First-principles data

Within DFT (r2SCAN), the gallium-strontium pair (Ga<sub>Hf</sub>–Sr<sub>Hf</sub>) in HZO (HfZrO<sub>4</sub>) [Pc] (polar orthorhombic phase, Hf and Zr in alternate (001) planes, charge -3, atom: Sr with 8 O at 2.34 to 3.10 Å, part of the defect) is found to have a ground-state Bader charge of Sr of 1.59 e.